Calculations on a rock-salt InN(001) slab (7.0 Å thick film) with r2SCAN yield a N(E) within ~0.2 eV of EF of 0.054 states/eV per atom.